{"formula": "W2SO5", "sg": "#99", "xc": "PET-MAD-S 1.6 (machine-learned potential)", "remark": "doubtful: the cell and its end members may not have kept one structure", "mixing energy relative to WO3 and WS3 in the P4/nmm structure [meV per atom]": -4.769}